Simulation summary

At the DFT-HSE06 level, BiBr3Li4Se2 in R-3m shows a theoretical electronic band gap of 2.2 eV.
According to DFT-r2SCAN, LiSr2NiN2 in Pmmm has a theoretical electronic band gap of 0.0 eV.
At the DFT-r2SCAN level, CoSiTi in Pnma shows a theoretical electronic band gap of 0.0 eV.
At the DFT-HSE06 level, AgC4CaLi in C2 shows a theoretical electronic band gap of 4.1 eV.
At the r²SCAN+rVV10 level, Hg2MoP2S2 in P3m1 shows a theoretical electronic band gap of 0.1 eV.
At the DFT-r2SCAN level, Au3Nd2Sn6 in I4mm (remark: 4f levels left out) shows a theoretical electronic band gap of 0.0 eV.
At the DFT-r2SCAN level, Mn6Ni16Si7 G-phase shows a theoretical electronic band gap of 0.0 eV.
At the DFT-HSE06 level, LuNaO8W2 in P-3m1 shows a theoretical electronic band gap of 6.2 eV.